DFT results

Calculations on the Dy-Mn-Cu-Pb compound DyMn4Cu5Pb2 (P4/mbm) with DFT-PBE yield a lattice constant a of 8.684 Å and a lattice constant c of 5.226 Å.

Calculations on TlInV2O6 (thallium indium vanadium oxide) (R-3) (ordering with R-3 symmetry, 100% of pairs unlike) with DFT-PBEsol (remark: doubtful) yield a lattice constant a of 5.867 Å.